Within r²SCAN+D3(BJ), ZrSSe (P21/m) is found to have a density of 4.611 g/cm³, a mean distance to the nearest neighbour of 2.596 Å, a lattice constant a of 6.057 Å, a lattice constant b of 3.728 Å, a lattice constant c of 6.453 Å and a β of the conventional cell of 90.67 °.
Within DFT (LDA), a 2D sheet of W2S3Se (uniaxial strain εxx = +3%, x ∥ shortest lattice vector) (remark: doubtful) is found to have an electron affinity of 3.9 eV.
Within hybrid DFT (HSE06), a 2D sheet of WMoTe4 (in-plane strain: -0.8%, biaxial) is found to have a computed smallest direct gap of 1.613 eV.
Within DFT (r2SCAN), a 2D sheet of TiSSe (in the unit cell of SnSSe) (remark: doubtful) is found to have an electron affinity of 5.6 eV.
Within DFT (LDA), Sc3AlO6 (R32, rhombohedral) (remark: doubtful) is found to have a mean electron mass of 5.21 electron masses.
NbMoS4 (P-6m2, hexagonal) (ε_[11-20] = +0.75%, uniaxial) was studied in PBE+D3(BJ), where its volume equals 18 Å³ per atom.
Within DFT (PBEsol), MgCd3Zn2O6 (P3m1, trigonal) is found to have a volume of 14 Å³ per atom.
Within DFT (LDA), NaAuCl2 (Amm2, orthorhombic) (pressurized to 1 GPa) is found to have a density of states within about 0.2 eV of the Fermi level of 0.104 states/eV per atom.
Pb2RuZrO6 (I4/m, tetragonal) was studied in SevenNet-0 (machine-learned potential), where its lowest optical phonon at the zone centre (negative if imaginary) equals -87.49 cm⁻¹.
Within DFT (PBEsol), Sc2InN3 (Immm, orthorhombic) (biaxially strained by +2.4% in the (001) plane) is found to have a longest distance from N to its first shell of neighbours of 2.340 Å and a strain normal to the (001) plane of -1.247 %.
Hg3STe2 (P3m1, trigonal) was studied in PBE+D3, where its lowest optical phonon at the zone centre (negative if imaginary) equals 12.87 cm⁻¹.
Within DFT (r2SCAN), FeB (Cmcm, orthorhombic) (remark: doubtful: it includes the strain energy of another functional's geometry) is found to have an energy relative to the Pnma structure of -18.04 meV/atom.